Q: What does r²SCAN give for HfTi4Ir (C2/m)?
A: The elastic constant (C11) is 253 GPa, the elastic constant (C12) is 89.1 GPa, the elastic constant (C13) is 86.0 GPa, the elastic constant (C22) is 228 GPa, the elastic constant (C23) is 108 GPa and the elastic constant (C33) is 227 GPa.